Calculated properties

Within HSE06 with spin–orbit coupling, the HgCdSe (Hg content 18.75%)/HgCdSe (Hg content 31.25%) heterojunction, coherently strained to (001)-oriented GaSb is found to have a conduction band offset of Hg0.3125Cd0.6875Se with respect to Hg0.1875Cd0.8125Se of -0.156 eV, a valence band offset of Hg0.1875Cd0.8125Se with respect to Hg0.3125Cd0.6875Se of -0.075 eV, a theoretical band gap of Hg0.1875Cd0.8125Se of 1.035 eV and a theoretical band gap of Hg0.3125Cd0.6875Se of 0.804 eV.
Within HSE06 with spin–orbit coupling, the GaAsSb (Sb content 93.75%)/indium arsenide heterojunction, coherently strained to (110)-oriented InAs is found to have a conduction band offset of InAs with respect to GaAs0.0625Sb0.9375 of -0.826 eV, a valence band offset of GaAs0.0625Sb0.9375 with respect to InAs of 0.582 eV, a theoretical band gap of GaAs0.0625Sb0.9375 of 0.544 eV and a theoretical band gap of InAs of 0.300 eV.
the K0.5Ag0.5NbO3/La0.5Bi0.5GaO3 heterojunction, coherently strained to (001)-oriented La0.5Bi0.5GaO3 was studied in a dielectric-dependent hybrid with spin–orbit coupling (remark: this method failed a lab check: barrier for electrons), where its conduction band offset of La0.5Bi0.5GaO3 with respect to K0.5Ag0.5NbO3 equals 1.678 eV.
Within a dielectric-dependent hybrid with spin–orbit coupling, the lanthanum aluminate/yttrium orthoaluminate heterojunction, coherently strained to (001)-oriented LaAlO3 (remark: this method failed a lab check: barrier for electrons) is found to have a conduction band offset of YAlO3 with respect to LaAlO3 of 1.946 eV.
Within a dielectric-dependent hybrid with spin–orbit coupling, the lanthanum scandate/BaZr0.75Hf0.25O3 heterojunction, coherently strained to (001)-oriented BaSnO3 (remark: this method failed a lab check: barrier for electrons) is found to have a conduction band offset of BaZr0.75Hf0.25O3 with respect to LaScO3 of -1.061 eV.
the BaHf0.75Sn0.25O3/lead metastannate heterojunction, coherently strained to (001)-oriented PbSnO3 was studied in a dielectric-dependent hybrid with spin–orbit coupling (remark: this method failed a lab check: barrier for electrons), where its conduction band offset of PbSnO3 with respect to BaHf0.75Sn0.25O3 equals -2.376 eV.
Within a dielectric-dependent hybrid with spin–orbit coupling, β-Al0.75In0.25GaO3/β-Al1.25Ga0.75O3 on β-Al1.25Ga0.75O3(010) is found to have a conduction band offset of β-Al1.25Ga0.75O3 with respect to β-Al0.75In0.25GaO3 of 0.893 eV, a theoretical band gap of β-Al0.75In0.25GaO3 of 5.682 eV and a theoretical band gap of β-Al1.25Ga0.75O3 of 6.737 eV.
Within HSE06 with spin–orbit coupling, the InAsP (P content 6.25%)/gallium antimonide heterojunction, coherently strained to (001)-oriented InAs is found to have a conduction band offset of GaSb with respect to InAs0.9375P0.0625 of 0.873 eV, a valence band offset of InAs0.9375P0.0625 with respect to GaSb of -0.603 eV, a theoretical band gap of InAs0.9375P0.0625 of 0.340 eV and a theoretical band gap of GaSb of 0.610 eV.
Within HSE06 with spin–orbit coupling, the InGaAs (In content 75%)/Al0.375Ga0.625As0.5625Sb0.4375 heterojunction, coherently strained to (001)-oriented In0.75Ga0.25As is found to have a conduction band offset of Al0.375Ga0.625As0.5625Sb0.4375 with respect to In0.75Ga0.25As of 0.828 eV, a valence band offset of In0.75Ga0.25As with respect to Al0.375Ga0.625As0.5625Sb0.4375 of -0.220 eV, a theoretical band gap of In0.75Ga0.25As of 0.423 eV and a theoretical band gap of Al0.375Ga0.625As0.5625Sb0.4375 of 1.032 eV.
Within HSE06 with spin–orbit coupling, the InGaP (In content 87.5%)/InAlAs (In content 12.5%) heterojunction, coherently strained to (001)-oriented In0.6875Al0.3125P is found to have a conduction band offset of In0.125Al0.875As with respect to In0.875Ga0.125P of 0.396 eV, a valence band offset of In0.875Ga0.125P with respect to In0.125Al0.875As of 0.035 eV, a theoretical band gap of In0.875Ga0.125P of 1.464 eV and a theoretical band gap of In0.125Al0.875As of 1.895 eV.
the Zn0.3125Cd0.5Mg0.1875S/ZnSeTe (Te content 12.5%) heterojunction, coherently strained to (001)-oriented ZnSe0.9375Te0.0625 was studied in HSE06 with spin–orbit coupling, where its conduction band offset of ZnSe0.875Te0.125 with respect to Zn0.3125Cd0.5Mg0.1875S equals 0.342 eV, its valence band offset of Zn0.3125Cd0.5Mg0.1875S with respect to ZnSe0.875Te0.125 equals -1.047 eV, its theoretical band gap of Zn0.3125Cd0.5Mg0.1875S equals 2.777 eV and its theoretical band gap of ZnSe0.875Te0.125 equals 2.073 eV.
the InGaSb (In content 56.25%)/InAlSb (In content 62.5%) heterojunction, coherently strained to (001)-oriented In0.625Al0.375Sb was studied in HSE06 with spin–orbit coupling, where its conduction band offset of In0.625Al0.375Sb with respect to In0.5625Ga0.4375Sb equals 0.471 eV, its valence band offset of In0.5625Ga0.4375Sb with respect to In0.625Al0.375Sb equals 0.193 eV, its theoretical band gap of In0.5625Ga0.4375Sb equals 0.095 eV and its theoretical band gap of In0.625Al0.375Sb equals 0.759 eV.